First-principles data

formula, system, functional, ²⁷Al nuclear quadrupole coupling constant (NQCC) [MHz], quadrupole asymmetry parameter, integrated spin magnetization in the atom's Voronoi volume [electrons], s-projected spin magnetization within the atom's PAW sphere [electrons], site-projected net spin of p character (PAW sphere) [electrons], d-orbital spin population in the atom's PAW sphere [electrons]
2H-AlN, "complex of calcium at the aluminum position and zirconium at the aluminum position (Ca_Al–Zr_Al), charge +1, spin 1/2, about C1 symmetry, nucleus: Al with 4 N at 1.85 to 1.90 Å, 1.9 Å from the atom with the most spin, the lower in isotropic coupling's size of 2 such", HSE, 5.95, 0.89, -0.004, -0.003, -0.006, 0.003